PBEsol run on rutile TiO2/GeO2 (001) superlattice, 1 and 3 cation planes in turn, stress-free, space group Cmmm, the ideal rutile cell's axes a ≤ b, single domain at 0 K and fixed strain (remark: the same calculation in r2SCAN+rVV10 missed its lab check; undoped rutile TiO2 comes out much too soft) finished: mean static permittivity = 25.8, static permittivity normal to the layers = 19.4, static permittivity along a = 29.1, static permittivity along b = 29.1, static permittivity along c = 19.4
HSE06-D3(BJ)//r²SCAN+rVV10 run on a-Al2O3 with an OH site density of 7.2 sites/nm², reaction [C6H6N]* + WF6 → F* + [C6H6N]WF5 at a full inhibitor layer of aniline (bound by aniline + OH* → C6H6N* + H2O; 4.5 per nm²), less one molecule per cell,, lateral cell area: 1.11 nm² (remark: not checked against measurements; one patch of a glass that a learned potential made; the slab has a lower form) finished: reaction energy (from the separated reactants to the separated products) = 0.01 eV
transition-state theory on optB88-vdW//r²SCAN+rVV10 run on hydrogen-passivated Si0.5Ge0.5(100)-(2×1) surface with a single H on every dimer atom, reaction Ge-H* + SiH4 → Ge-SiH3* + H2, surface cell area 1.22 nm², p = 10 Pa (remark: r2SCAN+rVV10 missed its lab check on sticking probabilities; one random arrangement of the alloy) finished: Arrhenius activation energy of the reaction from the adsorbed state (250 °C) = 1.84 eV, log10 of the rate constant of the reaction from the adsorbed state in s⁻¹ (250 °C) = -5.7, log10 of the reverse rate constant in s⁻¹ (250 °C) = -9.6, log10 of the reaction probability per collision (250 °C) = -18.0
LDA run on a parallel bilayer of InSe midway between AbbA BccB and AbbA CaaC stacking, under a vertical pressure of 1 GPa, sites lettered from the bottom, anions in capitals (remark: not checked against measurements) finished: energy (enthalpy) relative to AbbA BccB stacking = 33.91 meV per unit cell, interlayer spacing between the facing atomic planes = 2.864 Å
ωB97M-V//ωB97X-D3(BJ) run on gaseous GeI4, name: germanium tetraiodide finished: vertical ionization energy = 9.56 eV
PBEsol run on β-Si3N4(0001) with 6.0 NH2/nm² and 6.0 NH/nm², band of the antisymmetric deformation of CH3 bonded to O (6 modes per cell) at the reacting site after the step N-H* + Hf(OMe)4 → N-Hf(OMe)3* + MeOH, lateral cell size 1.5 nm² (remark: not checked against measurements; the product may have lower forms; rough, from few k-points) finished: infrared intensity (per cell, summed over both in-plane directions) = 23 km/mol
a collision-limit estimate on ωB97M(2)//PBE0-D3(BJ) run on gas-phase reaction GaH2Cl → GaH2 + Cl (remark: not checked against measurements) finished: log10 of an upper bound on the high-pressure rate constant in s⁻¹ (200 °C) = -32.8, log10 of an upper bound on the high-pressure rate constant in s⁻¹ (300 °C) = -24.2, log10 of an upper bound on the high-pressure rate constant in s⁻¹ (400 °C) = -18.2
r²SCAN+rVV10 run on Si(100)-(2×1) with coadsorbed OH and H (one pair per dimer, all OH along one edge of the dimer row), band of the antisymmetric C-H stretch of CH2 bonded to C and N (the lower in wavenumber of 2 such; one mode per cell) at the reacting site after the step O-H* + Hf(NEtMe)4 → O-Hf(NEtMe)3* + HNEtMe, lateral cell size 1.2 nm² (remark: the product may have lower forms) finished: harmonic wavenumber = 2936 cm-1, anharmonic wavenumber (Morse estimate) = 2796 cm-1, harmonic wavenumber with D in place of H = 2177 cm-1
r²SCAN+rVV10 run on bare Mo(110), reaction MoO2Cl2 → MoO2Cl* + Cl* at a full inhibitor layer of pyrrole (bound by pyrrole → C4H4N* + ½ H2; 4.6 per nm²), less one molecule per cell,, 1.54 nm² cell (remark: not checked against measurements; the inhibitors move aside, over an unknown barrier) finished: reaction energy (from the separated reactants to the adsorbed products) = -2.47 eV
optB88-vdW on rev-vdW-DF2 geometries run on unmodified ruthenium (0001), ordered monolayer of the carboxylic acid C9H18O2 (R-COOH → RCOO* + ½ H2, R = octyl), 5.29 molecules/nm², 1 per cell (remark: not checked against measurements; noisy by about 0.05 eV) finished: work function of the uncoated surface = 5.32 eV
r²SCAN + dilute-defect thermodynamics run on Al3Nb in I4/mmm, Nb vacancy, D022 structure (remark: not checked against measurements) finished: effective formation energy at low temperature (stoichiometric crystal) = 1.88 eV
r²SCAN-D4//ωB97X-D3(BJ) run on gas-phase dissociative electron attachment e⁻ + CuH(hfac) → Cu(hfac)⁻ + H, hfac: hexafluoroacetylacetonato (remark: not checked against measurements; the double hybrid and the other functionals disagree) finished: thermochemical threshold energy at 0 K = 0.38 eV